{"compound": "initially bare monoclinic HfO2(-111), then modified (added HCl: 3.1 per nm²)", "system": "recoil ejection of Cl from the surface, kick along the outward normal to the Cl atom, which has 1 Cl-Hf bond to the surface and is outermost, 1.31 nm² cell at 0 K", "method": "HSE06 on r2SCAN geometries", "remark": "not checked against measurements", "frozen-atom removal energy (to take neutral Cl far away with every atom frozen) [eV]": 5.58}
{"compound": "a 6-atom Ti cluster on Si(111), with one CH3 on each top Si atom", "system": "lowest heaped or upright form", "method": "r2SCAN+rVV10", "remark": "may include a change of the surface itself", "shortest Ti-Ti distance within the cluster [Å]": 2.40, "shortest distance to a surface H atom [Å]": 2.11, "net Bader charge on the cluster [e]": 0.55, "net Hirshfeld spin moment on the cluster [μB]": 3.9, "adhesion energy against the free cluster frozen in this shape (positive if bound) [eV]": 1.25}
{"compound": "Cu2O(100) with 5.6 bridging OH per nm² (a model of copper's native oxide)", "system": "reaction Ru(cymene)(chd) → Ru(cymene)* + chd (with one of the surface's OH pulled off it and onto the Ru in the product's settled form; Ru(cymene)(chd) = (1,3-cyclohexadiene)(p-cymene)ruthenium), 1.43 nm² cell", "method": "r2SCAN+rVV10", "remark": "this method missed its lab check on barriers; a higher saddle may lie on the way; a lower path may exist; crowded by its periodic images; the saddle may be that of another motion", "activation barrier (from the adsorbed state) [eV]": 2.53}
{"compound": "zinc-blende Ge0.5Si0.5", "space_group": "F-43m", "system": "Pt-on-Ge substitution (PtGe)", "method": "DD-RSH-CAM", "remark": "spin-orbit coupling matters here, and is left out; less sure for a partly filled d or f shell; a charge may not be stable", "transition level above valence band (-1/-2) [eV]": 1.00, "transition level below conduction band (-1/-2) [eV]": 0.00}
{"compound": "free-standing wurtzite (P6_3mc) ZnO(10-10) slab with 6 cation layers", "system": "2×1 cell, with 1 × (O replaced by 2 F) on each face per 34 Å² cell", "method": "LDA on r2SCAN+rVV10 geometries", "remark": "not checked against measurements", "surface energy (mean of both faces, relative to the crystal and free HF and H2O at 0 K) [J/m2]": 0.45, "energy relative to the bulk wurtzite (P63mc) phase and free HF and H2O at 0 K [meV per cation]": 77.9, "energy change from the bare film (per O replaced by 2 F, taking up HF and giving off H2O, negative if favorable) [eV]": -1.443, "magnitude of the difference between its faces' vacuum levels [eV]": 0.01}
{"compound": "the gas-phase dissociative electron attachment e⁻ + CrH2 → CrH + H⁻", "method": "PBE0-D3(BJ)//ωB97X-D3(BJ)", "remark": "not checked against measurements", "thermochemical threshold energy at 0 K [eV]": 1.37}
{"compound": "clean (2×1)-reconstructed Si0.75Ge0.25(001) under −1.0% epitaxial strain, matched to Si", "system": "reaction C (adatom) + Si (top layer) → C (top layer) + Si (adatom) (an adatom's exchange into the top layer), 2.36 nm² cell", "method": "transition-state theory on r2SCAN+rVV10", "remark": "not checked against measurements; one random arrangement of the alloy", "log10 of the rate constant of crossing the barrier in s⁻¹ (400 °C)": 5.3, "log10 of the rate constant of crossing the barrier in s⁻¹ (600 °C)": 7.1, "log10 of the rate constant of crossing the barrier in s⁻¹ (800 °C)": 8.2, "log10 of the rate constant of crossing the barrier in s⁻¹ (1000 °C)": 9.0}
{"compound": "bare W(110) surface", "system": "etch step SF6(g) → 3 F (each on 1 W) + SF3 (near the surface, with no covalent bond to it), where the SF3 is held as a cation (SF6 breaking its S-F bond), 1.13 nm² cell", "method": "rev-vdW-DF2//r2SCAN+rVV10", "remark": "not checked against measurements", "activation barrier (from the adsorbed state) [eV]": 0.02, "transition-state energy (relative to the separated reactants) [eV]": -0.17, "reverse barrier [eV]": 4.31, "overall barrier (largest rise from any state to a later one) [eV]": 0.02}